Calculated properties

## tetragonal RhPtPb4 (I422, No. 97)
PET-OMAD-S (machine-learned potential) results
shear modulus (Hill average): 24.78 GPa
Young's modulus (Hill average): 67.66 GPa
elastic constant C11: 120.2 GPa
elastic constant C12: 64.97 GPa
elastic constant C13: 62.54 GPa
elastic constant C33: 132.4 GPa

## CaZnSn2 (P4/mmm)
PET-OMat-S (machine-learned potential) results
shear modulus (Hill average): 18.97 GPa
Young's modulus (Hill average): 49.61 GPa
elastic constant C11: 63.58 GPa
elastic constant C12: 40.83 GPa
elastic constant C13: 28.75 GPa
elastic constant C33: 63.94 GPa

## cubic aluminum phosphide
GFN1-xTB (tight binding) results
shear modulus (Hill average): 37.99 GPa
Young's modulus (Hill average): 96.70 GPa
elastic constant C11: 104.1 GPa
elastic constant C12: 54.30 GPa
elastic constant C44: 50.46 GPa
Poisson's ratio (Hill average): 0.273

## HgZnSeTe (R3m)
SevenNet-0 (machine-learned potential) results
shear modulus (Hill average): 12.78 GPa
Young's modulus (Hill average): 34.87 GPa
elastic constant C11: 61.08 GPa
elastic constant C12: 33.68 GPa
elastic constant C13: 31.09 GPa
elastic constant C33: 71.26 GPa

## cubic nickel (Fd-3m, No. 227)
PET-OMat-S (machine-learned potential) results
shear modulus (Hill average): 77.87 GPa
Young's modulus (Hill average): 204.6 GPa
elastic constant C11: 260.8 GPa
elastic constant C12: 143.7 GPa
elastic constant C44: 94.25 GPa
Poisson's ratio (Hill average): 0.313
measured: Ni (Fm-3m): shear modulus 77 GPa (approximate); Ni (fcc, Fm-3m): Young's modulus 215 GPa; Ni (phase not stated): Poisson's ratio 0.31 (commercially pure, 99.5% Ni)

## monoclinic RuCoNi2Ge4 (Pm, No. 6)
MACE-MPA-0 (machine-learned potential) results
shear modulus (Hill average): 56.70 GPa
Young's modulus (Hill average): 149.7 GPa
Poisson's ratio (Hill average): 0.320
longitudinal speed of sound in a polycrystal: 5.051 km/s
transverse speed of sound in a polycrystal: 2.600 km/s
elastic Debye temperature: 359.2 K

## trigonal In2GaAlAs4 (P3m1, No. 156)
PET-OMat-S (machine-learned potential) results
shear modulus (Hill average): 29.72 GPa
Young's modulus (Hill average): 75.22 GPa
elastic constant C11: 94.21 GPa
elastic constant C12: 36.73 GPa
elastic constant C13: 26.73 GPa
elastic constant C33: 113.2 GPa

## In4Sb3P (P-43m)
DFT (PBE) results
remark: doubtful
shear modulus (Hill average): 15.17 GPa
Young's modulus (Hill average): 40.51 GPa
elastic constant C11: 56.17 GPa
elastic constant C12: 33.20 GPa
elastic constant C44: 18.29 GPa
Poisson's ratio (Hill average): 0.335